First-principles data

PuZn3Rb2F12 in R-3m
functional: DFT-r2SCAN
density-of-states mass of conduction electrons: 33 m_e
effective density of states at the conduction band edge at 300 K: 4.7e+21 per cm³
separation between the lowest conduction band and the next one of the same spin: 0.00 eV
E_CBM(opposite spin) − E_CBM: 1.02 eV
hole effective mass mh*: 1.7 m_e
mh* (DOS): 3.9 m_e